Simulation summary

compound; symmetry; system; method; result
Sn3SeTe2; P-3m1; (0001) plane strained biaxially by -1.5%; PW91; calculated bandgap 0.00 eV
Ru5Pt3 intermetallic; P-6m2; (0001) plane strained biaxially by +1.6%; optB88-vdW; near-Fermi-level density of states (DOS, window half-width ≈ 0.2 eV) 1.170 states/eV per atom